## o-HfO2 (Pca2₁, polar), coherent (nucleation-free) switching via the tetragonal phase, (101) film, +2% biaxial strain
HSE06 on r2SCAN+rVV10 geometries results
remark: not checked against measurements
barrier height for polarization switching: 64.3 meV per formula unit